formula, symmetry, system, method, result
calcium lanthanum nickel silicide CaLaNi2Si4, "Amm2, No. 38", "(100) biaxial strain, ε = +1%", PBEsol+DMFT, largest lasting moment of a d shell in the paramagnet 0.042 μB; largest instantaneous moment of a d shell 0.989 μB; mass enhancement of the quasiparticles 1.081
NiCuIn4, P4/mmm, -, DFT-LDA, density of states within about 0.2 eV of the Fermi level 0.362 states/eV per atom